LiCaSb [Pnma, No. 62] / HSE12s / theoretical largest E_g near the Fermi energy 1.175 eV / theoretical occupied-unoccupied gap 1.175 eV
Al₇P₅As₂ [R3m, No. 160], neutral oxygen in an interstitial position, supercell size: 56 atoms / HSE / theoretical largest E_g near the Fermi energy 1.838 eV / theoretical occupied-unoccupied gap 1.838 eV